interstitial H near the interface of SiO2 on Si0.75Ge0.25(001) strained to Si, 0.6 Å into the amorphous SiO2 from interface 1, bonded to 1 Si at charge +1, bonded to 1 Si at charge -1; r²SCAN (remark: one site in one model; includes a wider rearrangement of the stack; its rebonding leaves an atom further out short of a bond; the same calculation in HSE06 missed its lab check); transition level above valence band of Si0.75Ge0.25 (+1/0): 0.33 eV